Calculations on Ga$_2$Ag$_2$Te$_3$S in C2 with r2SCAN+rVV10 yield an incompressibility of 49 GPa.
With r2SCAN+rVV10, we obtain for MgSb$_4$Se$_7$ in P$\bar{3}$m1 an incompressibility of 38 GPa.
Calculations on Rh7Ge in Fm-3m with r2SCAN yield an incompressibility of 263 GPa.
Calculations on Sn$_{15}$MnNi$_{16}$O$_{48}$ in R3 with r2SCAN+U yield an incompressibility of 184 GPa.
With r2SCAN, we obtain for molybdenum manganese boride (MoMnB2) in Amm2, #38 an incompressibility of 256 GPa.
Calculations on CdBa$_2$Se$_3$ in Pnma with r2SCAN+rVV10 yield an incompressibility of 41 GPa.
Calculations on TlGe$_3$SbTe$_5$ in Cm with r2SCAN+rVV10 yield an incompressibility of 30 GPa.
Calculations on Cr3Si-type V$_3$As with r2SCAN yield an incompressibility of 208 GPa.
Calculations on RbCu2Se2 in I4/mmm with r2SCAN+rVV10 yield an incompressibility of 41 GPa.
Calculations on Cd$_2$Ge$_2$As$_3$P in C2 with r2SCAN+rVV10 yield an incompressibility of 67 GPa.
With r2SCAN, we obtain for MgZr3Pd12 in P4/mmm an incompressibility of 171 GPa.
Calculations on W$_4$Gd$_2$O$_{15}$ in P2$_1$/c with r2SCAN+rVV10 yield an incompressibility of 49 GPa.
With r2SCAN+rVV10, we obtain for Na$_2$Se$_2$O$_7$ in P$\bar{1}$ an incompressibility of 35 GPa.
Calculations on CsBiSiS4 in P21/c with r2SCAN yield an incompressibility of 17 GPa.
With r2SCAN, we obtain for MoPt2Si3 in Pmc21 an incompressibility of 208 GPa.
Calculations on Ge$_2$SiAs$_3$ in C2/m with r2SCAN yield an incompressibility of 24 GPa.
With r2SCAN, we obtain for Zn$_2$PtSr$_3$ in Pnma an incompressibility of 32 GPa.
Calculations on TmTe5 in Cmcm with r2SCAN+rVV10 yield an incompressibility of 22 GPa.
Calculations on Rh$_6$La$_2$P in Fm$\bar{3}$m with r2SCAN yield an incompressibility of 158 GPa.
With r2SCAN, we obtain for Al$_3$Pt$_2$Ca$_3$ in Cmcm an incompressibility of 61 GPa.
Calculations on Sr5Bi3 in P63/mcm with r2SCAN yield an incompressibility of 30 GPa.
Calculations on GaTeCl in Pnnm with r2SCAN+rVV10 yield an incompressibility of 22 GPa.
With r2SCAN, we obtain for PbSnTe2 in R-3m an incompressibility of 43 GPa.
With r2SCAN, we obtain for Ni$_5$ZrB$_2$ in C2/m an incompressibility of 201 GPa.